DFT results

Within r2SCAN+rVV10, the reaction O-H* + O-Al(NMe2)2* → (O)2Al(NMe2)* + HNMe2 (later ligand exchange; following O-H* + Al(NMe2)3 → O-Al(NMe2)2* + HNMe2; the grafted Al is bonded to one O and one OH of the surface) on amorphous SiO2 with 4.1 OH per nm² (1.45 nm² cell) (remark: this method missed its lab check on barriers; may be largely strain; one patch of a glass that a learned potential made) is found to have an activation energy measured from the first image of the path of 0.20 eV and a ΔE‡_rev (adsorbed products → TS) of 0.68 eV.